{"formula": "w-GaN:Nd with Nd at 16.7% of cation sites", "case": "stress-free, one quasi-random Ga40Nd8N48 cell", "xc": "PBEsol", "remark": "not checked against measurements", "piezoelectrically stiffened longitudinal sound velocity along the c axis [km/s]": 6.64}
{"formula": "wurtzite AlN with Lu on 16.7% of the cation sites", "case": "(0001) film at -3% biaxial strain, one quasi-random Al40Lu8N48 cell", "xc": "PBEsol", "remark": "not checked against measurements", "piezoelectrically stiffened longitudinal sound velocity along the c axis [km/s]": 8.41}
{"formula": "wurtzite AlN co-doped with Mg (6.25% of cation sites) and W (2.08% of cation sites)", "case": "stress-free, one quasi-random Al44Mg3WN48 cell", "xc": "r²SCAN", "piezoelectrically stiffened longitudinal sound velocity along the c axis [km/s]": 10.30}
{"formula": "w-AlN:Gd with Gd at 33.3% of cation sites", "case": "(0001) film at -2% biaxial strain, one quasi-random Al32Gd16N48 cell", "xc": "r²SCAN+rVV10", "remark": "not checked against measurements", "piezoelectrically stiffened longitudinal sound velocity along the c axis [km/s]": 7.09}